Crystal	Symmetry	Functional	Remark	Energy of mixing from ZrGe and HfGe in the Cmcm structure [meV/atom]
ZrHfGe2	Pm, #6	rev-vdW-DF2	doubtful: it includes the strain energy of another functional's geometry	-0.018